Simulation summary

Within DFT (r2SCAN), tetragonal neptunium gold silicide NpAu<sub>2</sub>Si<sub>2</sub> (I4/mmm) is found to have a field gradient Vzz (Au) of -13.5 ×10²¹ V/m², a field gradient's asymmetry (Au) of 0.09, a quadrupole coupling size (Au) of 179 MHz, a highest NQR line (Au) of 89.7 MHz, a field gradient Vzz (Si) of 0.84 ×10²¹ V/m² and a field gradient's asymmetry (Si) of 0.08.
BiMgIrO6 (P-31c) was studied in DFT (r2SCAN), where its field gradient Vzz (Ir) equals 5.07 ×10²¹ V/m², its field gradient's asymmetry (Ir) equals 0.00, its quadrupole coupling size (Ir) equals 100 MHz and its highest NQR line (Ir) equals 50.0 MHz.
Within DFT (r2SCAN), tetragonal Pt-Au-Al compound Pt<sub>9</sub>AuAl<sub>2</sub> (P4/mmm) is found to have a field gradient Vzz (Au) of 3.59 ×10²¹ V/m², a field gradient's asymmetry (Au) of 0.00, a quadrupole coupling size (Au) of 47.5 MHz and a highest NQR line (Au) of 23.8 MHz.
hexagonal EuAu<sub>3</sub>(CN)<sub>6</sub>·3H<sub>2</sub>O (P6<sub>3</sub>/mcm) was studied in r2SCAN+rVV10, where its field gradient Vzz (Au) equals -80.2 ×10²¹ V/m², its field gradient's asymmetry (Au) equals 0.10, its quadrupole coupling size (Au) equals 1061 MHz, its highest NQR line (Au) equals 531 MHz and its field gradient Vzz (C) equals -5.89 ×10²¹ V/m².
Within r2SCAN+U, Hg2Ni2SF6 (Fd-3m) is found to have a field gradient Vzz (Hg) of -55.0 ×10²¹ V/m², a field gradient's asymmetry (Hg) of 0.00, a quadrupole coupling size (Hg) of 514 MHz, a highest NQR line (Hg) of 257 MHz and a field gradient's asymmetry (Ni) of 0.49.
FePd6Au (P4/mmm) was studied in DFT (r2SCAN), where its field gradient Vzz (Au) equals 2.39 ×10²¹ V/m², its field gradient's asymmetry (Au) equals 0.00, its quadrupole coupling size (Au) equals 31.6 MHz and its highest NQR line (Au) equals 15.8 MHz.
Within DFT (r2SCAN), trigonal Pt-Zn-Ga compound Pt<sub>2</sub>Zn<sub>2</sub>Ga (P-3m1) is found to have a field gradient Vzz (Pt) of -6.88 ×10²¹ V/m² and a field gradient's asymmetry (Pt) of 0.00.
Within DFT (r2SCAN), tetragonal scandium ruthenium iridium silicide ScRuIrSi<sub>2</sub> (I-4m2) is found to have a field gradient Vzz (Ru) of 2.93 ×10²¹ V/m².